formula; symmetry; functional; remark; E_form [eV/atom]; expt.
GaAl₃P₃Sb; Amm2, orthorhombic; MACE-MPA-0 (machine-learned potential); -; -0.41; -
InYSn2; P4/mmm; LDA; -; -0.54; -
Ga4Al2P5Sb; P3m1; HSE06; -; -0.45; -
LaGa2Ge2; I4/mmm; r²SCAN; -; -0.44; -
CuAg3Ge2Se2Te4; P1; PBEsol; -; -0.05; -
TaW₃Ru₂; Cmmm, orthorhombic; PET-OMat-S (machine-learned potential); -; 0.05; -
SrTaO3; Imma; HSE06; -; -2.91; -
Sr₂NiSi₃; Pmm2, orthorhombic; SevenNet-l3i5 (machine-learned potential); -; -0.47; -
zincblende magnesium telluride; -; SevenNet-0 (machine-learned potential); -; -0.90; MgTe (phase not stated): formation enthalpy = -209.3 kJ/mol (298.15 K)
TiIrCu₄; F4̄3m, cubic; r2SCAN-L; -; -0.17; -
Mg2SiGeO6; C2/m; MS0; -; -2.45; -
Be2Sn2BiSb3; C2; MACE-MPA-0 (machine-learned potential); -; 0.06; -
Mo₂RhAl; Pmmm, orthorhombic; HSE06; doubtful: it includes the strain energy of another functional's geometry; -0.29; -
ScZrRh₂; Fm3̄m, cubic; LDA; -; -0.91; -
InSb2; P-3m1; PBEsol; -; 0.03; -
Fr₃CsBr₄Cl₄; Amm2, orthorhombic; SOGGA; -; -1.40; -
SrNi₂Al₃; P6/mmm, hexagonal; r²SCAN; -; -0.40; -
lanthanum lutetium oxide; P6̄m2, hexagonal; r²SCAN; -; -3.49; -
PtSiO₃; C2/m, monoclinic; LDA; doubtful: it includes the strain energy of another functional's geometry; -1.85; -
AgInSn₂; Pmm2, orthorhombic; HSE06; doubtful: it relaxed to a cell whose proportions differ from the given one's by over 8%; 0.10; -
InGaAlP₃; P6₃mc, hexagonal; r2SCAN+D4; doubtful: it includes the strain energy of another functional's geometry; -0.50; -
Pb6S5Te; C2/m; HSE06; -; -0.53; -
K₃BiSe₄; Cmmm, orthorhombic; PBEsol; -; -0.65; -
CsCaBrCl2; P4/mbm; PBEsol; -; -2.28; -
CoRh₂Pt; I4̄m2, tetragonal; HSE06; doubtful; -0.23; -
LuInC₃N₆; R3c, rhombohedral; rev-vdW-DF2; -; -0.45; -
Y₂RhGa₃; Cm, monoclinic; PBEsol; -; -0.80; -
SrBaCu₂As₂; P3̄m1, trigonal; r²SCAN; -; -0.93; -
La₃RuZn₂; P4/mmm, tetragonal; vdW-DF-cx; -; -0.22; -
Si₃Ni₂; I4/mmm, tetragonal; PET-OMat-S (machine-learned potential); -; -0.14; -
CaAl₂Te₄; P4/nbm, tetragonal; LDA; doubtful: it includes the strain energy of another functional's geometry; -0.75; -
MgZnAl; I4mm, tetragonal; rev-vdW-DF2; -; -0.03; -